Simulation summary

| crystal | space group | system | theory | wire-grid extinction ratio at 193 nm [dB] | wire-grid transmittance at 193 nm [%] |
|---|---|---|---|---|---|
| Ti$_3$ScN$_4$ | Cmmm | - | Meep, on r2SCAN | 29.1 | 27 |
| Zn$_3$Ba$_2$Si | Cm | - | Meep, on r2SCAN | 6.1 | 22 |
| Bi$_4$GeS$_7$ | P-3m1 | - | Meep, on r2SCAN with the gap of HSE06 | 9.8 | 25 |
| tetragonal Co9TbSi2 | I41/amd, no. 141 | - | Meep, on r2SCAN | 19.0 | 27 |
| orthorhombic Al4FeSm | Pmma, no. 51 | - | Meep, on r2SCAN | 15.0 | 31 |
| V$_3$Ti$_2$Li$_3$O$_{10}$ | P-1 | - | Meep, on r2SCAN+U with the gap of HSE06 | 31.6 | 26 |
| γ-Sn$_3$N$_4$ | - | - | Meep, on r2SCAN+rVV10 with the gap of HSE06 | 45.4 | 16 |
| Ca2HfO4 | Pbam | - | Meep, on r2SCAN with the gap of HSE06 | 3.2 | 78 |
| triclinic USe2Br2 | P-1, no. 2 | gap: own, wavelength: 193, period: 100, width: 30, height: 150 | Meep, on r2SCAN+rVV10 | 30.5 | 28 |
| FePd15Cu4 | P4/mmm | - | Meep, on r2SCAN | 7.3 | 21 |
| V$_2$FeAgO$_7$ | P-1 | - | Meep, on r2SCAN+U with the gap of HSE06 | 36.2 | 28 |
| cuspidine-type Ga$_2$La$_4$O$_9$ | - | - | Meep, on r2SCAN with the gap of HSE06 | 7.6 | 56 |